Computed values

[r2SCANh] tetragonal Sn₁₆PbBe₈Mg₇P₃₂ in P4̄, No. 81: E_f = -0.29 eV atom⁻¹
[r2SCAN+rVV10] rhombohedral Sc₄K₃Te₈ in R3̄m, No. 166: E_f = -1.38 eV atom⁻¹
[r2SCAN+rVV10] RbKCa4Cl10 in C2/m: E_f = -2.64 eV atom⁻¹
[r2SCAN+rVV10] tetragonal Ga₅Co₄Li₂Na in P4/nmm, No. 129: E_f = -0.17 eV atom⁻¹
[r2SCAN] orthorhombic Lu₂SCl₄ in Pnna, No. 52: E_f = -2.50 eV atom⁻¹
[r2SCAN] monoclinic Se₆S in C2, No. 5: E_f = 0.01 eV atom⁻¹
[r2SCAN] rhombohedral Mo₂AgNa₃O₈ in R3̄m, No. 166: E_f = -2.01 eV atom⁻¹
[r2SCAN] monoclinic Nb₃Ti₈SbO₂₆ in P2/m, No. 10: E_f = -2.99 eV atom⁻¹
[BEEF-vdW] orthorhombic Pd₂NiY₇ in Cmc2₁, No. 36: E_f = -0.45 eV atom⁻¹
[r2SCAN] LaAlN2 in P4/nmm: E_f = -1.49 eV atom⁻¹
[r2SCAN] trigonal Ag₂CuPt₃ in P3̄m1, No. 164: E_f = -0.11 eV atom⁻¹
[r2SCAN+rVV10] Mg3Zn11O14 in Cm: E_f = -1.93 eV atom⁻¹
[r2SCAN+rVV10] tetragonal Zn₃MgBa₂As₄ in P4₂/mcm, No. 132: E_f = -0.90 eV atom⁻¹
[r2SCAN] orthorhombic AgYGe₂Se₄ in Fmm2, No. 42: E_f = -0.77 eV atom⁻¹
[r2SCAN+U] rhombohedral PtNiBa₂O₆ in R3̄m, No. 166: E_f = -1.79 eV atom⁻¹
[r2SCAN] SrZnGe in P63/mmc: E_f = -0.61 eV atom⁻¹
[r2SCAN] rhombohedral NiCo₃Nb₆Si₂ in R3̄m, No. 166: E_f = -0.35 eV atom⁻¹
[r2SCAN+rVV10] tetragonal ordered CaSe₀.₅S₀.₅ in P4̄m2, No. 115: E_f = -2.06 eV atom⁻¹
[r2SCAN+rVV10] cubic Ga₇Cs₃Ge₆As₄ in F4̄3m, No. 216: E_f = -0.33 eV atom⁻¹
[LDA] rhombohedral Ti₄C₃N in R3̄m, No. 166: E_f = -1.26 eV atom⁻¹
[r2SCAN] hexagonal Ga₃CuNd₂ in P6/mmm, No. 191: E_f = -0.65 eV atom⁻¹
[r2SCAN] monoclinic Pt₂IrNi₃ in C2/m, No. 12: E_f = -0.06 eV atom⁻¹
[HSE06] monoclinic Ti₂LiN₃ in C2/m, No. 12: E_f = -1.50 eV atom⁻¹
[r2SCAN] monoclinic Th₅N₄H₈ in C2/c, No. 15: E_f = -1.17 eV atom⁻¹
[r2SCAN] hexagonal Th₂SiC in P6₃/mmc, No. 194: E_f = -0.35 eV atom⁻¹
[r2SCAN] tetragonal BeAg₂SiS₄ in I4̄, No. 82: E_f = -0.66 eV atom⁻¹
[r2SCAN] cubic SnPd₆Th in Fm3̄m, No. 225: E_f = -0.71 eV atom⁻¹
[PBEsol] Ti2Al3N in P63/mmc: E_f = -0.80 eV atom⁻¹
[r2SCAN] cubic Sn₁₂Ni₇Ba in Im3̄, No. 204: E_f = -0.05 eV atom⁻¹
[r2SCAN+rVV10] Mo6O17 in P-3m1: E_f = -2.09 eV atom⁻¹
[r2SCAN] Sc6As5Se in R3m: E_f = -1.64 eV atom⁻¹
[r2SCAN] cubic Al₂Ni₆Nb₃ in Im3̄m, No. 229: E_f = -0.37 eV atom⁻¹